First-principles data

Rh2CeB2C in No. 139 | GGA-PBEsol | formation energy: -0.61 eV per atom
Ag-Au-Al compound Ag5Au3Al6 in No. 38 | r²SCAN | formation energy: -0.16 eV per atom
ZrCl2Br2 in No. 13 | HSE06+D3(BJ) | formation energy: -1.88 eV per atom
Ba3As (barium arsenide) in No. 166 | MS-PBEl (remark: doubtful: it includes the strain energy of another functional's geometry) | formation energy: -0.69 eV per atom
chromium diboride in No. 166 | TM (remark: doubtful: it includes the strain energy of another functional's geometry) | formation energy: -0.44 eV per atom; vs expt.: CrB2 (P6/mmm): formation enthalpy = -125.4 kJ/mol (298 K)
Ta2WC3 (tantalum tungsten carbide) in No. 139 | r2SCAN+rVV10 | formation energy: -0.42 eV per atom
Ta-W-Pt compound Ta2WPt in No. 40 | TPSS (remark: doubtful: it includes the strain energy of another functional's geometry) | formation energy: -0.25 eV per atom
TaNiSi (tantalum nickel silicide) in No. 189 | SevenNet-l3i5 (machine-learned potential) | formation energy: -0.64 eV per atom